With r2SCAN-L, we obtain for a neutral Cu-on-Sn antisite in Ni2CuSn (P4/mmm) (32-atom cell) a density of states within about 0.4 eV of the Fermi energy of 0.495 states/eV per atom.

With GGA-PBEsol, we obtain for the Na2US3(010) surface (C2/m, No. 12) (thickness t = 11.9 Å) a γ_surf of 1.09 J m-2.

Calculations on Na2HgF4 (C2/m) with vdW-DF-cx yield a calculated energy gap of 2.78 eV.

Calculations on the (100) surface of RbICl (P-1) (13.7 Å film) with r2SCAN+D3(BJ)-ATM yield an electron affinity of 3.32 eV.

Calculations on LaNiAgSi2 (P4/nmm, No. 129) with r2SCAN meta-GGA yield a length of lattice vector a of 4.206 Å, a lattice parameter c of 10.04 Å, a theoretical density of 6.761 g/cc, an average nearest-neighbor distance of 2.567 Å and a closest atom–atom distance of 2.332 Å.

With PET-OMat-S (machine-learned potential), we obtain for palladium substituting for niobium in 211 MAX phase Nb2AlC (site fraction 1/16) an energy of substitution of 1.80 eV.

With HSE03, we obtain for Rh2NiInB (P4/mmm, No. 123) (remark: doubtful: the average over energy may be far from the value at the Fermi level itself, and can even change the other way) a density of states within about 0.4 eV of the Fermi energy of 0.190 states/eV per atom.

Calculations on the neutral nitrogen interstitial in IrAg2Zn5 (C2/m, No. 12) (32 atoms per supercell) with HSEsol yield a density of states within about 0.4 eV of the Fermi energy of 0.225 states/eV per atom.

Calculations on a neutral scandium vacancy in Sc3GaO (P63/mmc, No. 194) (30 atoms per supercell) with r2SCAN+rVV10 yield a density of states within about 0.4 eV of the Fermi energy of 0.711 states/eV per atom.

Calculations on tellurium substituting for bromine (site 3 of 3) in Sc2H2ClBr3 (P3m1, No. 156) (site fraction 1/12) with mTASK yield a net spin magnetisation per cell of 1 μ_B and a largest single-site spin moment (m_max) of 0.452 μ_B.

With r2SCAN meta-GGA, we obtain for the AlNbC2(11-20) surface (R-3m, No. 166) (thickness t = 6.2 Å) a γ_surf of 2.71 J m-2.

Calculations on La2CuAl6Si4 (R-3m, No. 166) with GGA-PBEsol yield a formation energy per atom of -0.37 eV/atom.